Compound, Symmetry, System, Method, Remark, Result
ScIn₂AlGaN₅, "Cm, #8", -, DFT (r2SCAN), -, cell volume per atom 13.3 Å³ per atom
Y₂Sb₄O₈BrCl, "I4/mmm, #139", -, DFT (PBEsol), -, mean electronic dielectric constant ε∞ 6.605; polarization-averaged long-wavelength refractive index 2.570
TiNbO₄, "I4₁md, #109", "(110) surface, 9.4 Å film", DFT (r2SCAN), -, surface energy 0.88 J m-2
Re₂STe₃, "P1̄, #2", "free-standing 2D crystal, 2 layers", rVV10, -, cleavage energy 0.46 J m-2
AgRh3Ni4Pt, Cm, -, r²SCAN+rVV10, -, total magnetic moment per atom 0.76 μ_B/atom
BaPtZnIn, R3m, "(11-20) surface, 6.7 Å film", DFT (r2SCAN), -, work function 2.85 eV
Cu₂I₃, "Cc, #9", "zinc substitutional on copper (site 2 of 2), 1 in 12", DFT (r2SCAN), -, substitution energy -1.30 eV
ZrMoSe₄, "Cm, #8", "free-standing 2D crystal, 1 layer", r²SCAN+D3(BJ), -, cleavage energy 0.42 J m-2
Sr₂Rh₄InAs₃, "C222, #21", "ruthenium substitutional on rhodium (site 2 of 3), 1 in 12", DFT (PBEsol), -, substitution energy 0.34 eV
Y₂MnSeS₃, "R3̄m, #166", -, DFT (PBEsol), -, mass density 4.025 g/cm³; mean NN distance 2.509 Å; cell parameter a 7.788 Å; cell length c 19.23 Å; average bond length from S to its 4 closest atoms 2.638 Å; average bond length from Se to its 4 closest atoms 2.738 Å
Cu₂ZnSiS₃Te, "Cm, #8", -, TM, doubtful: it includes the strain energy of another functional's geometry, ΔHf -0.38 eV per atom
FeGa₂Al₆, "P6̄2m, #189", "(101̄0) surface, 18.2 Å film", MS-B86bl, -, D(E) averaged from about 0.2 eV below to about 0.2 eV above EF 0.305 states/eV per atom; spin polarisation in the vicinity of the Fermi level 7.05 %; maximum spin magnetic moment on a single atom 1.006 Bohr magnetons
Co₄Pd₃Pt₂Ni₄, "Cm, #8", -, DFT (r2SCAN), doubtful: it includes the strain energy of another functional's geometry, ΔE_mix vs. I4/m Co₄Pt₅Ni₄ and I4/m Co₄Pd₅Ni₄ 6.420 meV per atom
CsK2CdF5, Immm, -, hybrid DFT (HSE06), -, cell volume per atom 20.0 Å³ per atom
Zn₂SiO₄, "I4̄2d, #122", "indium substitutional on zinc, 1 in 12", DFT (r2SCAN), -, substitution energy 1.84 eV
ScNi₆Si₆, "P3̄1m, #162", "copper substitutional on nickel, 1 in 18", DFT (PBEsol), -, substitution energy 0.94 eV